The complex formed by magnesium at the indium position and a phosphorus-on-indium antisite in cubic indium phosphide (F-43m, No. 216) (charge 0, spin 1/2, about C1 symmetry, nucleus: In with 4 P at 2.55 to 2.60 Å, 6.38 Å from the atom with the most spin) was studied in DD-PBE0 on HSE06 geometries (remark: rough, as it's sensitive to the k-mesh; the isotropic part lacks core polarization), where its isotropic hyperfine coupling constant a_iso for ¹¹⁵In equals 77.4 MHz and its ¹¹⁵In dipolar hyperfine coupling T (A∥ = A_iso + 2T) equals 3.93 MHz.
Within r2SCAN on HSE06 geometries, the complex formed by titanium at the indium position and zinc at the indium position in c-indium oxide (charge +1, spin 1/2, on the In site with 6 O at a mean 2.19 Å and the In site with 6 O at a mean 2.19 Å, about C1 symmetry, nucleus: In with 6 O at 2.15 to 2.19 Å, 2.16 Å from the atom with the most spin) (remark: a lower, rearranged state exists; the isotropic part lacks core polarization) is found to have an isotropic hyperfine coupling constant a_iso for ¹¹⁵In of -119 MHz and a ¹¹⁵In dipolar hyperfine coupling T (A∥ = A_iso + 2T) of -3.33 MHz.
The complex formed by tungsten at the indium position and a missing gallium atom in IGZO (P2/m, No. 10) (Ga and Zn ordered in rows, charge -1, spin 1/2, on the In site with 6 O at a mean 2.19 Å, about C1 symmetry, nucleus: In with 6 O at 2.12 to 2.26 Å, 3.34 Å from the atom with the most spin) was studied in DD-PBE0 on HSE06 geometries (remark: sensitive to the k-mesh; the isotropic part lacks core polarization), where its isotropic hyperfine coupling constant a_iso for ¹¹⁵In equals 316 MHz and its ¹¹⁵In dipolar hyperfine coupling T (A∥ = A_iso + 2T) equals 4.72 MHz.